Simulation summary

r2SCAN+rVV10 run on SrGeSe2 [Pmc21, orthorhombic] finished: formation enthalpy = -1.29 eV atom⁻¹
r2SCAN run on BiScO4 [I41md, tetragonal] finished: formation enthalpy = -2.12 eV atom⁻¹
r2SCAN run on AgCd2InS4(11-1) [Cm, monoclinic] finished: specific surface energy = 0.40 J/m2
r2SCAN run on Mg2SnSiP4 [I-4, tetragonal] finished: lattice thermal conductivity along the a axis at 300 K from the Boltzmann transport equation with r2SCAN = 17.06 W/mK, component of the lattice thermal conductivity tensor along b at 300 K (DFT-r2SCAN, BTE) = 17.06 W/mK, lattice thermal conductivity along the c axis at 300 K (BTE, r2SCAN) = 16.59 W/mK, mean free path above which phonons carry half of the heat at 300 K (Boltzmann transport, r²SCAN) = 224.8 nm, isotope-pure κph at T = 300 K, averaged over directions (BTE, r2SCAN) = 17.73 W/mK, fractional four-phonon contribution to the inverse lifetime of heat-carrying phonons at 300 K from Boltzmann transport theory at the r2SCAN level = 6.0 %
r2SCAN run on Ag7Al3(510) [C2/m, monoclinic] finished: vacuum work function = 4.64 eV
r2SCAN run on mullite-type Bi2Al4O9 finished: modulus of rigidity = 79 GPa, modulus of elasticity = 194 GPa
r2SCAN run on zincblende GeSi finished: largest eigenvalue of κ_lat (r2SCAN, phonon BTE, T = 300 K) = 135.01 W/mK
r2SCAN run on SrSb4O11 [P6322], (10-10) surface finished: specific surface energy = 1.25 J/m2